Ga at the Si site near the SiO2-on-Al0.25Ga0.75N polar-face interfaces, 2.0 Å into the amorphous SiO2 from interface 2, the N face, (000-1), of Al0.25Ga0.75N against SiO2, at a site bonded to 1 N + 3 O
functional: DFT-HSE06
remark: one site in one model; shallow levels aren't counted
stable charge with the Fermi level at the VBM of Al0.25Ga0.75N: 0.00 e
stable charge with the Fermi level at the CBM of Al0.25Ga0.75N: -1 e